Computed values

NiFe (space group P4mm), Al substituting for Fe (site 1 of 4), 6.25% Al
functional: DFT (PBE)
cell length a: 2.515 angstrom
cell length c: 14.35 angstrom
average nearest-neighbor distance at the 12-coordinate dopant site: 2.546 angstrom
ΔV_atom/V_atom: 0.358 %

ZrO₂, (010) slab, thickness ~8 Å, Hf replacing the outermost Zr atoms
functional: HSE06@PBE
calculated band gap Eg: 3.49 eV

NbS₂ (space group #166), two-dimensional crystal, 3L
functional: DFT (PBEsol)
DOS within ~0.2 eV of EF: 0.572 states/eV per atom

(112̄0)-oriented alpha-Zr surface (space group #194), thickness t = 11.1 Å
functional: DFT (LDA)
WF: 3.47 eV
observed: Zr (P63/mmc): work function = 4 eV (approximate mid-value of reported values)

Mo₂Se₃Te (space group #156), substitutional As on the Se site (As_Se) (site 2 of 3), 1-in-27 doping, with -1.5% equibiaxial strain parallel to (0001)
functional: DFT (r2SCAN)
remark: doubtful: it includes the strain energy of another functional's geometry
substitution energy E_sub: 1.56 eV

SrHfBi₄Sb₂ (space group #115)
functional: DFT (LDA)
remark: doubtful: the cell and its end members may not have kept one structure
excess enthalpy over a mechanical mixture of P4/mmm SrHfBi₆ and P4/mmm SrHfSb₆: -7.292 meV atom⁻¹

(112̄0)-oriented Pb₅SeTe₄ surface (space group #166), thickness t = 6.8 Å
functional: DFT (PBE)
remark: doubtful: it includes the strain energy of another functional's geometry
E_surf: 0.46 J/m^2

(110)-oriented TaVC₂ surface (space group #123), thickness t = 4.4 Å
functional: DFT (r2SCAN)
WF: 3.46 eV

Si₅C₂Ge₃ (space group #8), neutral Si vacancy defect (Vac_Si) (site 4 of 5), 30-atom supercell, referenced to the pure elements
functional: DFT (PBEsol)
remark: doubtful: a label or description may not fit the structure that was computed
energy of formation: 1.50 eV

TiZrO₄ (space group #14)
functional: PET-OMat-S+D3(BJ) (machine-learned potential)
mean atomic volume: 11.6 Å³/atom

(101̄0)-oriented hexagonal-diamond Ge surface, 10.4 Å layer with hydrogen surface passivation
functional: WC
ionization potential: 4.21 eV

β-Ge3N4 (space group P63/m), C substituting for N (site 2 of 2), 1 in 16
functional: PBE0@PBE
remark: doubtful
calculated maximum bandgap in the neighbourhood of the Fermi energy: 2.783 eV

ZrCoNiSi₂ (space group #119)
functional: DFT (r2SCAN)
DOS within ~0.4 eV of EF: 0.430 states/eV per atom
spin polarization P close to the Fermi level: 5.01 %
largest single-site spin moment (m_max): 0.892 μ_B

MgPb, (100) slab, thickness t ≈ 11 Å (ordered-cell indices), Li substitution at the outermost Mg sites
functional: WC
DOS within ~0.2 eV of EF: 0.554 states/eV per atom

(001)-oriented orthorhombic CsAgCl₂ surface, thickness t = 11.6 Å
functional: PBE+D4
electron affinity: 2.76 eV

ZrTiP₂Cl₂, substitutional Ga on the Ti site (Ga_Ti) in a sheet, sublattice concentration 1/6
functional: DFT (LDA)
remark: doubtful
electron affinity: 6.05 eV

W₂GeSi₃ (space group #65), substitutional Nb on the W site (Nb_W) (next to 10 Si), sublattice concentration 1/8
functional: DFT (r2SCAN)
substitution energy E_sub: -0.51 eV

(110)-oriented CoSbO₄ surface (space group #74), thickness t = 6.3 Å
functional: HSE03
calculated band gap Eg: 2.72 eV

(001)-oriented WTiO₄ surface (space group #13), thickness t = 4.9 Å
functional: MACE-MPA-0 (machine-learned potential)
E_surf: 0.83 J/m^2

InAl₂P₃ (space group #156), two-dimensional crystal, 2L
functional: rVV10
remark: doubtful
WF: 5.75 eV

Co₉S₈ (space group #139), substitutional I on the S site (I_S) (4-fold site), sublattice concentration 1/16
functional: DFT (PBE)
DOS within ~0.4 eV of EF: 0.497 states/eV per atom

(100)-oriented Pb₅Se₃Te₂ surface (space group #12), thickness t = 6.4 Å
functional: PBE0@PBE
electron affinity: 3.40 eV

Sb2S3 (space group R-3m), sheet, 2 layers
functional: DFT (PBE)
calculated lowest direct bandgap: 0.504 eV
observed: bulk Sb2S3 (Pnma): smallest direct gap = 1.72 eV (single crystal, direct, optical absorption)

Sb4SSeTe4, Sn substituting for Sb (site 4 of 4) in a sheet, 1 in 8
functional: DFT (LDA)
remark: doubtful
total spin moment ms of the cell: 0.417 μ_B
largest single-site spin moment (m_max): 0.046 μ_B